HSE run on zinc-blende gallium(III) arsenide [#216], N on the As site complexed with O on the As site, charge 0, spin 1/2, about Cs symmetry, nucleus: As with 4 Ga at 2.45 to 2.48 Å, 5.65 Å from the atom with the most spin (remark: this charge is never the stable one) finished: arsenic-75 quadrupolar coupling constant C_Q = 16.7 MHz, nuclear quadrupole coupling asymmetry η = 0.12, spin density integrated over the atom's Voronoi cell = 0.015 electrons, net s-electron spin within the atom's projector augmented-wave sphere = 0.001 electrons, net p-electron spin within the atom's projector augmented-wave sphere = 0.008 electrons